DFT results

According to DFT-PBEsol, monoclinic As2In6NPSb2 (space group Cm) has a ΔE_mix vs. Cm In3PAsSb and Cm In3NAsSb of 1.358 meV atom⁻¹.